DFT results

ScNb3Sn2C2 (P3m1) was studied in r2SCAN, where its electrons per atom (filled shells, Sc 3d) equals 1.9, its band centre from the Fermi level (filled shells, Sc 3d) equals -2.65 eV, its electrons per atom (filled shells, Nb 4d) equals 4.1, its band centre from the Fermi level (filled shells, Nb 4d) equals -3.20 eV, its electrons per atom (filled shells, Sn 5s) equals 1.4 and its band centre from the Fermi level (filled shells, Sn 5s) equals -7.85 eV.
Within HSE06, KCrAs2O7 (P-1) is found to have a theoretical least direct gap of 4.91 eV.
Within r2SCAN, NaAuF6 (R-3) is found to have a nearest neighbours (Au–F) of 1.91 Å and a nearest neighbours (Na–F) of 2.30 Å.
Eu2CuAuBi2 (P3m1) was studied in r2SCAN+rVV10, where its magnetisation equals 1.03 T and its spin polarisation at Fermi level equals 90 %.
Within r2SCAN, Y3Ga2 (P4/mbm) is found to have a resistivity times mean free path along worst axis of 35.1 ×10⁻¹⁶ Ω m².
Within r2SCAN, Pd14CuTe (Amm2) is found to have a magnetisation of 0.12 T and a spin polarisation at Fermi level of -37 %.
Within r2SCAN+rVV10, C30H46 (P-1) is found to have a bulk over shear modulus of 1.84, a longitudinal sound speed of 4.19 km/s, a transverse sound speed of 2.35 km/s, a mean sound speed of 2.62 km/s, a Debye temperature of 396 K and a minimum lattice thermal conductivity of 1.3 W/(m K).
Within HSE06, Sr2TiTaO6 (P4/mmm) is found to have a sizes of the largest moments within atomic spheres (Ti) of 0.44 μB.